Crystal  Theory  Remark  Ir-Br distance to the leaving ligand in the reactant [Å]  Total Wiberg-Mayer bond order to the leaving ligand  Relaxed force constant of the bond that breaks [N/m]  Bader charge on the leaving ligand in the reactant [e]  Electronic dissociation energy to unrelaxed fragments [kJ/mol]
the gas-phase reaction IrBr → Ir + Br  PBE0-D3(BJ)  spin-orbit coupling is treated only roughly  2.280  1.16  257  -0.26  311